DFT results

r²SCAN predicts that Nb6CoRu (space group Pm-3) has an elastic constant (C11) of 370 GPa, an elastic constant (C12) of 119 GPa and an elastic constant (C44) of 55.4 GPa.
r²SCAN gives Ga4Sc3Y2 (space group P21/c, no. 14) a states at the Fermi level per eV per atom of its element (Y 4d) of 0.63, a states at the Fermi level per eV per atom of its element (Sc 3d) of 0.61, a states at the Fermi level per eV per atom of its element (Ga 4s) of 0.009 and a states at the Fermi level per eV per atom of its element (Ga 4p) of 0.37.
r2SCAN+U predicts that Co2Fr3F7 (space group I4/mmm, no. 139) has an electrons per atom (filled shells, Co 3d) of 7.1, a band centre from the valence band top (filled shells, Co 3d) of -2.22 eV, an electrons per atom (filled shells, F 2p) of 5.8 and a band centre from the valence band top (filled shells, F 2p) of -2.83 eV.
r2SCAN+U+rVV10 shifted to the HSE06 gap gives VNpTlCl6 (space group P-31c, no. 163) an onset of direct absorption at 1 per μm of 4.21 eV, a calculated onset above band gap of 0.51 eV, an onset of direct absorption at 10 per μm of 4.95 eV, a direct absorption at 589 nm of 0.00 per μm and an efficiency of an ideal solar cell 0.5 μm thick by direct absorption of 0.1 %.
r²SCAN predicts that AlTaP2O12S (space group Cc, no. 9) has an electron density of states mass of 5.0 m_e, an effective density of conduction states at 300 K of 2.8e+20 per cm³, a distance to the next conduction band of 0.09 eV, a hole mass of 4.0 m_e, a hole density of states mass of 6.6 m_e and an effective density of valence states at 300 K of 4.2e+20 per cm³.
r2SCAN+U gives AlCuKF6 (space group Pnma, no. 62) a calculated band gap of 3.12 eV.
r²SCAN gives NiCu2PSe4 (space group P1, no. 1) a states at the Fermi level of 0.12 per eV per atom.
r²SCAN gives Cu3CoCr8Se16 (space group P-4m2) an electrons per atom (filled shells, Se 4p) of 4.6 and a band centre from the Fermi level (filled shells, Se 4p) of -3.03 eV.
r²SCAN predicts that Zn2Ni4Y2La (space group C2/m, no. 12) has an elastic constant (C44) of 46.6 GPa, an elastic constant (C55) of 28.1 GPa, an elastic constant (C66) of 26.3 GPa, an elastic constant (C15) of -10.6 GPa, an elastic constant (C25) of 1.6 GPa and an elastic constant (C35) of 6.7 GPa.
r²SCAN gives In3Li13 (space group Fd-3m, no. 227) a states at the Fermi level of 0.15 per eV per atom.
r2SCAN+rVV10 shifted to the HSE06 gap predicts that C13H10ClFO3S2 (space group P-1, no. 2) has an onset of direct absorption at 1 per μm of 3.47 eV, a calculated onset above band gap of 0.10 eV, an onset of direct absorption at 10 per μm of 3.65 eV, a direct absorption at 589 nm of 0.00 per μm and an efficiency of an ideal solar cell 0.5 μm thick by direct absorption of 1.3 %.
r2SCAN+rVV10 predicts that AuS3O9F3 (space group P21/c, no. 14) has an energy above hull of 0.0 meV/atom, a cohesive energy of 3.88 eV/atom, a density of 3.61 g/cm³ and a formation energy with spin-orbit coupling of -1.300 eV/atom.
HSE predicts that ScCeSrO4 (space group Cmc21, no. 36) has a calculated least direct gap of 3.96 eV.
r²SCAN predicts that Cr4GaCuS8 (space group F-43m, no. 216) has a quadrupole coupling size (Ga) of 0.860 MHz, a highest NQR line (Ga) of 0.430 MHz, a field gradient Vzz (Cr) of -0.46 ×10²¹ V/m², a field gradient's asymmetry (Cr) of 0.30, a quadrupole coupling size (Cr) of 1.66 MHz and a highest NQR line (Cr) of 0.843 MHz.
r2SCAN+SOC predicts that MnTl3K3Br8 (space group R-3m, no. 166) has a magnetic anisotropy constant of 0.0025 MJ/m³, a magnetic anisotropy energy of 0.0087 meV per magnetic atom and a spin magnetisation of 0.11 T.
r²SCAN gives Mg2Rh5AlB2 (space group P4/mbm) a states at the Fermi level of 0.25 per eV per atom.